crystal; case; theory; remark; energy of the transition state less that on the clean surface, both relative to the gas [eV]
reaction Rh(acac)(cod)* → Rh(acac)* + cod* on Rh(111) precovered with 7.6 O per nm²; 1.57 nm² cell, acac: acetylacetonate, cod: 1,5-cyclooctadiene; r2SCAN+rVV10//rev-vdW-DF2; "the same calculation in rev-vdW-DF2 missed its lab check on clean surfaces' barriers; the layer has a lower arrangement that the search missed; the layer rearranges into a higher form than its reference, and a lower one may exist; the search may have missed a lower arrangement of the layer; the clean surface's value is doubtful; only an estimate, as no saddle converged; the slab's lower magnetic state isn't used"; 1.08
reaction Si3H8* + Br* -> SiH3SiH2SiH2* + HBr* on silicon-terminated Mo3Si(110) precovered with 7.4 Br/nm²; 1.35 nm² surface supercell; r2SCAN+rVV10//rev-vdW-DF2; "the same calculation in rev-vdW-DF2 missed its lab check on clean surfaces' barriers; the barrier may be too high, as the path starts above the reactants' lowest state; the layer rearranges into a higher form than its reference, and a lower one may exist; it binds differently on the clean surface"; 4.21